Calculations on CdMgSi2Sb2As2 in C2 with AM05+SOC (remark: doubtful: it includes the strain energy of another functional's geometry) yield an energy of mixing from MgCdSi2As4 and MgCdSi2Sb4 in the I-4 structure of 22.83 meV/atom.